Calculated properties

formula & symmetry & system & method & remark & result \\
\hline
CuAu-I GaAlAs2 & - & hafnium on the gallium site, alloy with ordered site occupancies & HSE06 & - & distance between Hf and its nearest neighbor As in the +1 charge state 2.59 Å; displacement of Hf from the lattice site in charge state +1 0.03 Å; distance between Hf and its nearest neighbor As in the 0 charge state 2.58 Å; displacement of Hf from the lattice site in charge state 0 0.05 Å \\
Al(MeCp)(CH3) adsorbed on Al/Sc-terminated Al3Sc(111) & - & - & rev-vdW-DF2 & this method missed its lab check & E_f [reference phases: Al(s), CH4(g), H2(g)] 5.78 eV \\
monoclinic HfO2 & P21/c & vacancy of O, on the O site with 4 Hf neighbours at a mean 2.20 Å, net spin 0 μB at charge 0 and 1 μB at charge -1 & HSE06 & - & mass-weighted displacement ΔQ between charge states 0 and -1 2.27 amu^½ Å; largest single-atom relaxation between charge states 0 and -1 0.10 Å \\
Si-terminated fluorite NiSi2(111) / one sheet of graphene / Si-terminated fluorite NiSi2(111) junction & - & listed from the bottom up, matched at 3:7:3 surface cells, strained by up to 0.7%, each crystal's close-packed rows turned from the last one's by 11° then 11°, the two leads aligned, taking the sheet's zigzag rows & PBEsol + Landauer transport & the same calculation in r2SCAN missed its lab check on sharp joins of pure metals; an idealized interface; tunneling, so only an order of magnitude & specific resistance (resistance × area) 172 fΩ m²; R̄ 99.1 %; conductance per area from the Landauer formula 0.005769 ×10¹⁵ S/m² \\
beta-Si3N4 & P63/m & pair made of magnesium on the silicon site and a nitrogen vacancy, N site with 3 Si ligands, mean bond length 1.73 Å, net spin moment 1 μB when the charge is 0 and 0 μB when it is -1 & DD-r²SCAN & one charge is never the lowest (negative U) & (1−/0) charge transition level above the VBM 1.63 eV; (1−/0) charge transition level below the CBM 5.32 eV \\
isolated system of one neutral molybdenum atom and one neutral indium atom & - & pair potential normalized to the Coulomb repulsion of the bare nuclei, lowest electronic state obtained & scalar-relativistic r²SCAN & not checked against measurements & screening function of the repulsive pair potential at 1.4 Å 0.00218; screening function of the repulsive pair potential at 1.5 Å 0.00156; screening function of the repulsive pair potential at 1.6 Å 0.00111; screening function of the repulsive pair potential at 1.8 Å 0.000535; screening function of the repulsive pair potential at 2 Å 0.000229; screening function of the repulsive pair potential at 2.2 Å 5.46e-05 \\
β-Ga2O3 & - & pair made of nitrogen on the oxygen site and a hydrogen interstitial defect, charge +1, spin 1/2, on the O site with 3 Ga at a mean 1.87 Å, about C1 symmetry, nucleus: Ga with 5 O at 1.95 to 2.11 Å and 1 N at 1.96 Å, 1.96 Å from the atom with the most spin & DD-PBE0 on HSE06 geometries & this charge is never the stable one; the isotropic part lacks core polarization & isotropic hyperfine parameter a(⁶⁹Ga) -107 MHz; b(⁶⁹Ga) (axial hf term, A∥ = a + 2b) 1.97 MHz \\
tetragonal perovskite BaTiO3 & - & arsenic on the barium site & r2SCAN & the perfect host is probably unstable at 0 K & Q_Bader(As), q = +3 2.49 e; Q_Bader(As), q = +2 2.11 e; Q_Bader(As), q = +1 1.79 e \\